Calculated properties

According to r2SCAN+rVV10, the etch step (*O)3SiF + HBr(g) → (*O)2SiBrF + *OH (HBr breaking the Si-O back bond) on OH-functionalized amorphous SiO₂ at 4.1 OH/nm² (at the Si that starts bonded to F at 1.58, O at 1.60, O at 1.61 and O at 1.63 Å, whose 1.63 Å bond breaks, 1.45 nm² cell) (remark: not checked against measurements; one patch of a glass that a learned potential made; one site of one small amorphous model; the reference surface relaxed to a lower form; the surface is metastable, as it has a lower form) has a reactant adsorption energy (negative if bound) of -0.29 eV, an energy of the product state with respect to the non-interacting reactants of -0.62 eV and a net energy change from non-interacting reactants to product at the preferred site among those tested of -0.67 eV. At the ωB97M-V//r2SCAN+rVV10 level, the etch step (*N)2SiF2 + HBr(g) → (*N)SiBrF2 + *NH (HBr breaking the Si-N back bond; once the site has reacted with 1 HF; the site also has a dative bond to *NH2) on β-Si₃N₄ (0001) slab with 6.0 surface NH₂ and 6.0 surface NH per square nanometer (1.50 nm² cell) (remark: not checked against measurements; a proton is already shared or passed in the adsorbed state) shows an adsorption energy before reaction (negative if bound) of -1.15 eV. According to rev-vdW-DF2//r2SCAN+rVV10, the etch step (*Ge)Si(OH)3 + HCl(g) → *GeH + SiCl(OH)3(g) (HCl breaking the last Si-Ge back bond) on slab of Ge(111) whose top-layer atoms are each capped with one H (1.25 nm² cell) (remark: not checked against measurements) has a reactant adsorption energy (negative if bound) of -0.36 eV, a ΔE_rxn with reactants and products at infinite separation of -0.49 eV, a final-state energy relative to the separated reactants (products still adsorbed) of -0.77 eV and a desorption energy of the gas-phase product of 0.28 eV. According to rev-vdW-DF2//r2SCAN+rVV10, the reaction SiH2Br2(g) → SiH2Br* + Br* (dissociative adsorption) at neighbouring atoms of two dimers in one row (bare Si and bare Si) on hydrogen-passivated (2×1) reconstruction of the silicon (001) surface, outside the reaction site (2.36 nm² cell) (remark: not checked against measurements) has an adsorption energy before reaction (negative if bound) of -0.64 eV and an overall reaction energy, from the separated reactants to the product of -2.65 eV.